Computed values

Compound & Space group & Case & Theory & Remark & Result \\
\hline
Mg5S4Se & R3m & (11-20) surface, 8.1 Å film & hybrid DFT (HSE06) & - & electron affinity 2.90 eV \\
InGaAlP3 & P3m1 & - & DFT (LDA) & doubtful: it includes the strain energy of another functional's geometry & heat of formation -0.36 eV atom⁻¹ \\